Q: What does DFT-LDA give for the (110) surface of tetragonal Au8Ge (space group #139) (12.3 Å film)?
A: The density of states within about 0.2 eV of the Fermi level is 0.290 states/eV per atom.

Task: estimate the r²SCAN result for the (001) surface of monoclinic Mg3Rh2Zn4 (space group #12) (7.7 Å film).
Answer: density of states within about 0.2 eV of the Fermi level 0.392 states/eV per atom

Q: What does r²SCAN give for a film, in (11-20) orientation, of MnCuGa (about 8 Å thick, with Li for the outermost Cu)?
A: The density of states within about 0.2 eV of the Fermi level is 0.524 states/eV per atom, the spin polarisation near the Fermi level is -43.73 % and the largest spin moment on one atom is 3.852 μB.

Task: estimate the r²SCAN result for hexagonal HfTe (space group #187).
Answer: density of states within about 0.2 eV of the Fermi level 0.112 states/eV per atom

Q: What does HSE give for the (110) surface of tetragonal MgPt8 (space group #139) (17.6 Å film)?
A: The density of states within about 0.2 eV of the Fermi level is 0.706 states/eV per atom.

Task: estimate the r²SCAN result for rhombohedral ordered Hf0.5Ti0.5VN2 (space group #160).
Answer: density of states within about 0.2 eV of the Fermi level 0.566 states/eV per atom

Task: estimate the DFT-LDA result for the (100) surface of tetragonal Pd2Ge (space group #139) (13.9 Å film).
Answer: density of states within about 0.2 eV of the Fermi level 0.430 states/eV per atom

Task: estimate the SCAN+rVV10 result for the (100) surface of Ba2InTe4 (space group P21/m) (7.8 Å film).
Answer: density of states within about 0.2 eV of the Fermi level 0.094 states/eV per atom

Task: estimate the r²SCAN result for a (001) film of Y5InTe4 (about 9 Å thick (on the ordered crystal's own axes), with Al for the outermost In).
Answer: density of states within about 0.2 eV of the Fermi level 0.371 states/eV per atom

Task: estimate the GGA-PBEsol result for the (101) surface of Nb2Co2In (space group P4/mbm) (7.0 Å film).
Answer: density of states within about 0.2 eV of the Fermi level 1.044 states/eV per atom

Task: estimate the r²SCAN+SOC result for the (100) surface of orthorhombic Mg5In (space group #38) (8.1 Å film) (remark: doubtful).
Answer: density of states within about 0.2 eV of the Fermi level 0.341 states/eV per atom

Q: What does DFT-LDA give for a film, in (100) orientation, of CaCuAl (about 14 Å thick (on the ordered crystal's own axes), with Pt for the outermost Cu) (remark: doubtful)?
A: The density of states within about 0.2 eV of the Fermi level is 0.555 states/eV per atom.

Task: estimate the DFT-LDA result for orthorhombic Mo3GeSi5 (space group #44).
Answer: density of states within about 0.2 eV of the Fermi level 0.090 states/eV per atom

Task: estimate the r²SCAN result for the (110) surface of CrGeO4 (space group I41md) (8.8 Å film).
Answer: density of states within about 0.2 eV of the Fermi level 0.282 states/eV per atom, spin polarisation near the Fermi level 100 % and largest spin moment on one atom 2.135 μB

Q: What does r²SCAN give for the (100) surface of Ti2MoAl3 (space group Cmmm) (6.1 Å film)?
A: The density of states within about 0.2 eV of the Fermi level is 0.664 states/eV per atom.

Q: What does r²SCAN+rVV10 give for rhombohedral Li2IrCl6 (space group #148)?
A: The density of states within about 0.2 eV of the Fermi level is 0.471 states/eV per atom, the spin polarisation near the Fermi level is -83.87 % and the largest spin moment on one atom is 0.557 μB.

Task: estimate the GGA-PBEsol result for the (001) surface of orthorhombic Ni3P (space group #63) (9.9 Å film).
Answer: density of states within about 0.2 eV of the Fermi level 0.610 states/eV per atom

Q: What does HSEsol give for the (001) surface of monoclinic LaGa3 (space group #12) (6.9 Å film)?
A: The density of states within about 0.2 eV of the Fermi level is 0.552 states/eV per atom.

Task: estimate the rMS-RPBEl result for the (100) surface of tetragonal ScPtPdZn (space group #119) (8.2 Å film).
Answer: density of states within about 0.2 eV of the Fermi level 0.531 states/eV per atom

Q: What does GGA-PBEsol give for the (10-11) surface of rhombohedral Ca4Ga2Al (space group #166) (4.4 Å film)?
A: The density of states within about 0.2 eV of the Fermi level is 1.192 states/eV per atom.

Task: estimate the r²SCAN+D3(BJ)-ATM result for the (100) surface of tetragonal Sr2TaO4 (space group #139) (4.0 Å film).
Answer: density of states within about 0.2 eV of the Fermi level 0.442 states/eV per atom

Task: estimate the HSEsol result for hexagonal Mn6Ge2P (space group #189).
Answer: density of states within about 0.2 eV of the Fermi level 0.394 states/eV per atom, spin polarisation near the Fermi level -8.06 % and largest spin moment on one atom 3.649 μB

Q: What does r²SCAN give for the (110) surface of La3Ag2Al4 (space group C2/m) (8.5 Å film)?
A: The density of states within about 0.2 eV of the Fermi level is 0.692 states/eV per atom.

Q: What does r²SCAN give for InBiS2 (space group P21/m)?
A: The density of states within about 0.2 eV of the Fermi level is 0.142 states/eV per atom.

Q: What does GGA-PBEsol give for a (110) film of Nb2RuTe4 (about 11 Å thick (on the ordered crystal's own axes), with Se for the outermost Te)?
A: The density of states within about 0.2 eV of the Fermi level is 0.511 states/eV per atom.

Q: What does GGA-PBEsol give for the (110) surface of tetragonal MnFe3 (space group #123) (7.8 Å film)?
A: The density of states within about 0.2 eV of the Fermi level is 1.179 states/eV per atom, the spin polarisation near the Fermi level is 18.56 % and the largest spin moment on one atom is 2.467 μB.

Q: What does GGA-PBEsol give for a film, in (100) orientation, of NiAu2In (about 8 Å thick ({110} on the underlying tetragonal axes), with Sn for the outermost In) (remark: doubtful)?
A: The density of states within about 0.2 eV of the Fermi level is 0.488 states/eV per atom.

Task: estimate the HSE result for the (100) surface of orthorhombic Mn2Pt5Zn (space group #55) (5.4 Å film) (remark: doubtful).
Answer: density of states within about 0.2 eV of the Fermi level 0.325 states/eV per atom

Task: estimate the GGA-PBEsol result for trigonal MoCrC (space group #156).
Answer: density of states within about 0.2 eV of the Fermi level 0.638 states/eV per atom, mean Fermi velocity 4.357 10⁵ m/s, shear modulus (Hill average) 151.7 GPa, Young's modulus (Hill average) 385.1 GPa, elastic constant C11 510.1 GPa and elastic constant C12 135.4 GPa

Task: estimate the GGA-PBEsol result for the (110) surface of tetragonal Nb4Ir5Zn (space group #123) (8.1 Å film).
Answer: density of states within about 0.2 eV of the Fermi level 0.874 states/eV per atom

Q: What does GGA-PBEsol give for the (001) surface of tetragonal NiCu (space group #141) (5.2 Å film)?
A: The density of states within about 0.2 eV of the Fermi level is 1.468 states/eV per atom, the spin polarisation near the Fermi level is -65.61 % and the largest spin moment on one atom is 0.509 μB.

Task: estimate the r²SCAN+SOC result for tetragonal Pt5PdCu4 (space group #123) (remark: doubtful).
Answer: density of states within about 0.2 eV of the Fermi level 0.987 states/eV per atom